First-principles data

We ran r2SCAN+rVV10 on Sn adatom defect on a suspended 1T-HfS₂ monolayer (remark: depends on the cell's size; a carrier spreads over the cell; not checked against measurements) and found that its binding energy of the free neutral atom to the sheet (positive if bound) is 2.01 eV.
When an adatom of F on free-standing monolayer MoS2 (2H) under 2% biaxial compression is calculated with HSE (remark: not checked against measurements), the binding energy of the free neutral atom to the sheet (positive if bound) is 1.00 eV.